Simulation summary

formula & system & functional & remark & E$_{m}$ of the S–vacancy complex on Rh sites, ∥ [$\bar{1}$01] [eV] & E$_{m}$ of the S–vacancy complex on Rh sites, ∥ [1$\bar{2}$1] [eV] & migration activation energy E$_{m}$ of interstitial(cy) S parallel to [$\bar{1}$01] [eV] & migration activation energy E$_{m}$ of interstitial(cy) S parallel to [1$\bar{2}$1] [eV] \\
\hline
S diffusion along the coincidence interface of Rh(111) with Al-terminated α-Al2O3(0001) & matched at 3:1 surface cells, rotated by 30°, Al2O3 strained by -2.2% and -2.2% & PBEsol & the same calculation in r2SCAN missed its lab check; an idealized interface; the cell's two interfaces act on each other across the thin layer & 1.29 & 1.29 & 0.83 & 0.83 \\